DFT results

C3H20N4Se10 [Fmm2] by r2SCAN+rVV10 -> atomic volume 15.3 Å³/atom
ordered Zr₁.₅Ti₁.₅Ir [R32] by HSE06 -> atomic volume 17.7 Å³/atom
RhK₃ClF₅ [Cm] by r2SCAN+SOC -> atomic volume 21.1 Å³/atom
AlGaInTe₃ [Cm], biaxial ε∥ = +0.8%, (001) plane by rev-vdW-DF2 -> atomic volume 33.0 Å³/atom